DFT results

* zirconium mononitride (space group Fm-3m, No. 225), stretched along [100] with all other stress components relaxed to a constant 8 GPa hydrostatic pressure, stress and strain in excess of their hydrostatic values: r2SCAN transverse strain (along [010], at 1% tensile strain) -0.2 %, transverse strain (along [010], at 2.5% tensile strain) -0.4 %, transverse strain (along [010], at 5% tensile strain) -0.8 %, transverse strain (along [010], at 7.5% tensile strain) -1.1 %
* tantalum monocarbide (space group Fm-3m, No. 225), under uniaxial tension along [110], all other stress components relaxed: r2SCAN (remark: past the first instability in r2SCAN) transverse strain (perpendicular to the load and to [001], at 25% tensile strain) -6.6 %, transverse strain (perpendicular to the load and to [001], at 27.5% tensile strain) -7.0 %, transverse strain (perpendicular to the load and to [001], at 30% tensile strain) -7.5 %, transverse strain (perpendicular to the load and to [001], at 32.5% tensile strain) -7.8 %, transverse strain (perpendicular to the load and to [001], at 35% tensile strain) -8.0 %, transverse strain (perpendicular to the load and to [001], at 37.5% tensile strain) -8.3 %
* ruthenium monosilicide (space group Pm-3m, No. 221), under uniaxial tension along [221], all other stress components relaxed: r2SCAN (remark: past the first instability in r2SCAN) transverse strain (along [1-10], at 22.5% tensile strain) -5.9 %, transverse strain (along [1-10], at 25% tensile strain) -6.4 %, transverse strain (along [1-10], at 27.5% tensile strain) -6.8 %, transverse strain (along [1-10], at 30% tensile strain) -7.3 %
* zirconium oxide (space group P42/nmc, No. 137), tetragonal structure, uniaxial tension along [100], other stresses relaxed: r2SCAN (remark: past the first instability in r2SCAN) transverse strain (along [010], at 17.5% tensile strain) -7.9 %, transverse strain (along [010], at 20% tensile strain) -8.7 %, transverse strain (along [010], at 22.5% tensile strain) -9.3 %, transverse strain (along [010], at 25% tensile strain) -9.7 %, transverse strain (along [010], at 27.5% tensile strain) -10.1 %, transverse strain (along [010], at 30% tensile strain) -10.5 %
* scandium trialuminide (space group Pm-3m, No. 221), ordered fcc (L1_2), tensile axis ∥ [210], σij = 0 except for the axial component: r2SCAN transverse strain (along [001], at 1% tensile strain) -0.2 %, transverse strain (along [001], at 2.5% tensile strain) -0.4 %, transverse strain (along [001], at 5% tensile strain) -0.8 %, transverse strain (along [001], at 7.5% tensile strain) -1.5 %, transverse strain (along [001], at 10% tensile strain) -2.3 %, transverse strain (along [001], at 12.5% tensile strain) -3.1 %
* rhodium aluminide (space group Pm-3m, No. 221), under uniaxial tension along [100], all other stress components relaxed: r2SCAN (remark: past the first instability in r2SCAN) transverse strain (perpendicular to the load and to [010], at 57.5% tensile strain) -11.3 %, transverse strain (perpendicular to the load and to [010], at 60% tensile strain) -11.5 %, transverse strain (perpendicular to the load and to [010], at 62.5% tensile strain) -11.7 %
* zirconium trialuminide (space group I4/mmm, No. 139), D0₂₃, [001] uniaxial tensile stress, other stress components relaxed to zero: r2SCAN transverse strain (along [100], at 1% tensile strain) -0.2 %, transverse strain (along [100], at 2.5% tensile strain) -0.4 %, transverse strain (along [100], at 5% tensile strain) -0.7 %, transverse strain (along [100], at 7.5% tensile strain) -0.9 %, transverse strain (along [100], at 10% tensile strain) -1.1 %, transverse strain (along [100], at 12.5% tensile strain) -1.3 %
* strontium difluoride (space group Fm-3m, No. 225), fluorite lattice, pulled along [100], free to deform laterally and in shear: r2SCAN transverse strain (along [010], at 1% tensile strain) -0.3 %, transverse strain (along [010], at 2.5% tensile strain) -0.7 %, transverse strain (along [010], at 5% tensile strain) -1.3 %, transverse strain (along [010], at 7.5% tensile strain) -1.9 %, transverse strain (along [010], at 10% tensile strain) -2.4 %, transverse strain (along [010], at 12.5% tensile strain) -2.8 %
* wolfram (space group Im-3m, No. 229), ordered alloy with Ca on 1 of 16 W sites, uncharged W15Ca ordered cell, symmetry Pm-3m, pulled along [100] under uniaxial stress: r2SCAN transverse strain (along [010], at 1% tensile strain) -0.3 %, transverse strain (along [010], at 2.5% tensile strain) -0.7 %, transverse strain (along [010], at 5% tensile strain) -1.4 %, transverse strain (along [010], at 7.5% tensile strain) -2.0 %, transverse strain (along [010], at 10% tensile strain) -2.7 %, transverse strain (along [010], at 12.5% tensile strain) -3.5 %
* BN (space group P63mc), wurtzite structure, in tension along [10-10], other stresses relaxed: r2SCAN transverse strain (perpendicular to the load and to [-12-10], at 11.2% tensile strain) -0.5 %, transverse strain (perpendicular to the load and to [-12-10], at 11.9% tensile strain) -0.5 %, transverse strain (perpendicular to the load and to [-12-10], at 12.5% tensile strain) -0.4 %
* Mo (space group Im-3m), ordered alloy with Nb on 1 of 16 Mo sites, neutral Mo15Nb cell of symmetry Pm-3m, in tension along [100], other stresses relaxed: r2SCAN transverse strain (perpendicular to the load and to [010], at 1% tensile strain) -0.3 %, transverse strain (perpendicular to the load and to [010], at 2.5% tensile strain) -0.6 %, transverse strain (perpendicular to the load and to [010], at 5% tensile strain) -1.2 %, transverse strain (perpendicular to the load and to [010], at 7.5% tensile strain) -1.8 %, transverse strain (perpendicular to the load and to [010], at 10% tensile strain) -2.4 %, transverse strain (perpendicular to the load and to [010], at 12.5% tensile strain) -3.2 %
* gallium(III) phosphide (space group P63mc, No. 186), wurtzite, uniaxial tension along [0001], all other stress components relaxed: r2SCAN transverse strain (perpendicular to the load and to [2-1-10], at 1% tensile strain) -0.2 %, transverse strain (perpendicular to the load and to [2-1-10], at 2.5% tensile strain) -0.4 %, transverse strain (perpendicular to the load and to [2-1-10], at 5% tensile strain) -0.6 %, transverse strain (perpendicular to the load and to [2-1-10], at 7.5% tensile strain) -0.9 %, transverse strain (perpendicular to the load and to [2-1-10], at 10% tensile strain) -1.0 %, transverse strain (perpendicular to the load and to [2-1-10], at 12.5% tensile strain) -1.1 %
* ZnS (space group F-43m), in tension along [100], other stresses relaxed: r2SCAN transverse strain (along [010], at 1% tensile strain) -0.4 %, transverse strain (along [010], at 2.5% tensile strain) -0.9 %, transverse strain (along [010], at 5% tensile strain) -1.8 %, transverse strain (along [010], at 7.5% tensile strain) -2.6 %, transverse strain (along [010], at 10% tensile strain) -3.3 %, transverse strain (along [010], at 12.5% tensile strain) -4.0 %
* silicon dioxide (space group P42/mnm, No. 136), rutile-type, pulled along [100] with all other stress components at zero: r2SCAN (remark: past the first instability in r2SCAN) transverse strain (perpendicular to the load and to [010], at 12.5% tensile strain) -2.4 %, transverse strain (perpendicular to the load and to [010], at 15% tensile strain) -2.8 %, transverse strain (perpendicular to the load and to [010], at 17.5% tensile strain) -3.2 %, transverse strain (perpendicular to the load and to [010], at 20% tensile strain) -3.6 %, transverse strain (perpendicular to the load and to [010], at 22.5% tensile strain) -4.0 %, transverse strain (perpendicular to the load and to [010], at 25% tensile strain) -4.3 %
* gallium(III) nitride (space group P63mc, No. 186), ordered alloy with Al on 1 of 8 Ga sites, wurtzite, charge-neutral Ga7AlN8 supercell, space group P3m1, uniaxial tension along [0001], other stress components relaxed: r2SCAN transverse strain (perpendicular to the load and to [2-1-10], at 13.4% tensile strain) -1.3 %, transverse strain (perpendicular to the load and to [2-1-10], at 15% tensile strain) -1.2 %, transverse strain (perpendicular to the load and to [2-1-10], at 17.5% tensile strain) -0.7 %
* ruthenium metal (space group P63/mmc, No. 194), ordered alloy with Ge on 1 of 16 Ru sites, charge-neutral Ru15Ge cell with P-6m2 symmetry, under [0001] uniaxial tensile stress, remaining stresses zero: r2SCAN (remark: run without spin, though a magnetic state lies lower at the highest stress) transverse strain (along [2-1-10], at 11.2% tensile strain) -2.2 %, transverse strain (along [2-1-10], at 12.5% tensile strain) -2.4 %, transverse strain (along [2-1-10], at 15% tensile strain) -2.9 %
* aluminium arsenide (space group F-43m, No. 216), stretched along [100] with all other stress components relaxed to a constant 8 GPa hydrostatic pressure, stress and strain in excess of their hydrostatic values: r2SCAN transverse strain (perpendicular to the load and to [010], at 1% tensile strain) -0.4 %, transverse strain (perpendicular to the load and to [010], at 2.5% tensile strain) -0.9 %, transverse strain (perpendicular to the load and to [010], at 5% tensile strain) -1.8 %, transverse strain (perpendicular to the load and to [010], at 7.5% tensile strain) -2.6 %, transverse strain (perpendicular to the load and to [010], at 10% tensile strain) -3.3 %, transverse strain (perpendicular to the load and to [010], at 12.5% tensile strain) -4.0 %
* BeTe (space group F-43m), in tension along [100], other stresses relaxed: r2SCAN transverse strain (along [010], at 15% tensile strain) -2.8 %, transverse strain (along [010], at 17.5% tensile strain) -3.1 %, transverse strain (along [010], at 20% tensile strain) -3.3 %, transverse strain (along [010], at 22.5% tensile strain) -3.4 %, transverse strain (along [010], at 25% tensile strain) -3.5 %, transverse strain (along [010], at 27.5% tensile strain) -3.6 %
* tungsten monocarbide (space group P-6m2, No. 187), WC prototype, tensile loading in the [2-1-10] direction at fixed hydrostatic pressure P = 4 GPa, other stresses relaxed, stress and strain referenced to equilibrium at P: r2SCAN transverse strain (perpendicular to the load and to [0001], at 15% tensile strain) -4.7 %, transverse strain (perpendicular to the load and to [0001], at 17.5% tensile strain) -5.5 %, transverse strain (perpendicular to the load and to [0001], at 20% tensile strain) -6.4 %, transverse strain (perpendicular to the load and to [0001], at 22.5% tensile strain) -7.5 %, transverse strain (perpendicular to the load and to [0001], at 25% tensile strain) -8.8 %, transverse strain (perpendicular to the load and to [0001], at 27.5% tensile strain) -10.2 %
* copper (space group Fm-3m, No. 225), ordered alloy with Ta on 1 of 16 Cu sites, Cu15Ta (neutral, Im-3m), loaded in tension along [110] with the transverse and shear stresses relaxed: r2SCAN transverse strain (along [001], at 1% tensile strain) -0.9 %, transverse strain (along [001], at 2.5% tensile strain) -2.4 %, transverse strain (along [001], at 5% tensile strain) -5.1 %, transverse strain (along [001], at 6.2% tensile strain) -6.6 %, transverse strain (along [001], at 7.5% tensile strain) -8.2 %
* PtAl2 (space group Fm-3m), fluorite-type structure, under a constant hydrostatic pressure of 4 GPa, in tension along [111], other stresses relaxed, stress and strain counted from the hydrostatic state: r2SCAN transverse strain (along [1-10], at 1% tensile strain) -0.4 %, transverse strain (along [1-10], at 2.5% tensile strain) -0.9 %, transverse strain (along [1-10], at 5% tensile strain) -1.8 %, transverse strain (along [1-10], at 7.5% tensile strain) -2.7 %, transverse strain (along [1-10], at 10% tensile strain) -3.6 %, transverse strain (along [1-10], at 12.5% tensile strain) -4.5 %
* hafnium disilicide (space group Cmcm, No. 63), C49 phase (c < a < b setting), uniaxial tension along [010], lateral stresses relaxed: r2SCAN transverse strain (perpendicular to the load and to [100], at 30% tensile strain) -5.3 %
* trisilicon tetranitride (space group P31c, No. 159), α-Si3N4-type, tension along [10-10] under uniaxial stress: r2SCAN transverse strain (along [1-210], at 15% tensile strain) -3.1 %, transverse strain (along [1-210], at 17.5% tensile strain) -3.3 %, transverse strain (along [1-210], at 18.8% tensile strain) -3.2 %
* aluminium phosphide (space group F-43m, No. 216), under uniaxial tension along [100], all other stress components relaxed: r2SCAN transverse strain (perpendicular to the load and to [010], at 1% tensile strain) -0.3 %, transverse strain (perpendicular to the load and to [010], at 2.5% tensile strain) -0.8 %, transverse strain (perpendicular to the load and to [010], at 5% tensile strain) -1.5 %, transverse strain (perpendicular to the load and to [010], at 7.5% tensile strain) -2.2 %, transverse strain (perpendicular to the load and to [010], at 10% tensile strain) -2.8 %, transverse strain (perpendicular to the load and to [010], at 12.5% tensile strain) -3.3 %
* InP (space group F-43m), ordered alloy with Sn on 1 of 8 In sites, neutral In7SnP8 cell of symmetry F-43m, in tension along [111], other stresses relaxed: r2SCAN transverse strain (perpendicular to the load and to [1-10], at 1% tensile strain) -0.3 %, transverse strain (perpendicular to the load and to [1-10], at 2.5% tensile strain) -0.8 %, transverse strain (perpendicular to the load and to [1-10], at 5% tensile strain) -1.4 %, transverse strain (perpendicular to the load and to [1-10], at 7.5% tensile strain) -1.9 %, transverse strain (perpendicular to the load and to [1-10], at 10% tensile strain) -2.3 %, transverse strain (perpendicular to the load and to [1-10], at 12.5% tensile strain) -2.6 %
* niobium monophosphide (space group I41md, No. 109), NbAs-type, uniaxial tension along [001], other stress components relaxed: r2SCAN transverse strain (perpendicular to the load and to [100], at 15% tensile strain) -3.4 %, transverse strain (perpendicular to the load and to [100], at 17.5% tensile strain) -3.9 %, transverse strain (perpendicular to the load and to [100], at 20% tensile strain) -4.3 %, transverse strain (perpendicular to the load and to [100], at 22.5% tensile strain) -4.7 %, transverse strain (perpendicular to the load and to [100], at 25% tensile strain) -5.1 %, transverse strain (perpendicular to the load and to [100], at 27.5% tensile strain) -5.5 %
* Mo3Si (space group Pm-3n), Cr3Si-type structure, in tension along [100], other stresses relaxed: r2SCAN transverse strain (perpendicular to the load and to [010], at 15% tensile strain) -2.8 %, transverse strain (perpendicular to the load and to [010], at 17.5% tensile strain) -3.2 %
* germanium (space group Fd-3m, No. 227), ordered alloy with Si on 1 of 32 Ge sites, charge-neutral Ge31Si cell with I-43m symmetry, under [111] uniaxial tensile stress, remaining stresses zero: r2SCAN transverse strain (along [1-10], at 15% tensile strain) -1.2 %, transverse strain (along [1-10], at 17.5% tensile strain) -1.3 %, transverse strain (along [1-10], at 20% tensile strain) -1.3 %
* moly disilicide (space group P6222, No. 180), C40 structure, uniaxial tension along [0001], all other stress components relaxed: r2SCAN (remark: treated as a metal, though r2SCAN gives it a small gap; past the first instability in r2SCAN) transverse strain (along [2-1-10], at 30% tensile strain) -3.6 %, transverse strain (along [2-1-10], at 32.5% tensile strain) -3.7 %
* beryllium (space group P63/mmc, No. 194), under uniaxial tension along [2-1-10], all other stress components relaxed: r2SCAN transverse strain (perpendicular to the load and to [0001], at 1% tensile strain) -0.1 %, transverse strain (perpendicular to the load and to [0001], at 2.5% tensile strain) -0.3 %, transverse strain (perpendicular to the load and to [0001], at 5% tensile strain) -0.7 %, transverse strain (perpendicular to the load and to [0001], at 7.5% tensile strain) -1.2 %, transverse strain (perpendicular to the load and to [0001], at 10% tensile strain) -2.0 %, transverse strain (perpendicular to the load and to [0001], at 12.5% tensile strain) -3.1 %
* dipalladium silicide (space group P-62m, No. 189), Fe2P-type, uniaxial tension along [10-10], other stress components relaxed: r2SCAN (remark: past the first instability in r2SCAN) transverse strain (along [-12-10], at 50% tensile strain) -3.1 %, transverse strain (along [-12-10], at 52.5% tensile strain) -2.7 %, transverse strain (along [-12-10], at 55% tensile strain) -2.1 %
* gallium(III) antimonide (space group F-43m, No. 216), under uniaxial tension along [221], all other stress components relaxed: r2SCAN transverse strain (along [1-10], at 15% tensile strain) -0.3 %, transverse strain (along [1-10], at 17.5% tensile strain) -0.3 %, transverse strain (along [1-10], at 20% tensile strain) -0.2 %, transverse strain (along [1-10], at 21.2% tensile strain) -0.2 %, transverse strain (along [1-10], at 22.5% tensile strain) -0.1 %